First-principles data

gas-phase dissociation CF3OCHF2⁺ → CF3O⁺ (much stretched) + CHF2, parent molecule: difluoromethyl trifluoromethyl ether by ωB97M-V//ωB97X-D3(BJ) (remark: not checked against measurements; the ion is at best metastable; DFT may falsely share the charge between the ion's pieces) => reaction energy for dissociation at 0 K 4.71 eV
gas-phase dissociation NEtMe⁺ (rearranged) → NEt + CH3⁺, parent molecule: ethylmethylaminyl radical by ωB97M-V//ωB97X-D3(BJ) (remark: not checked against measurements) => reaction energy for dissociation at 0 K 7.69 eV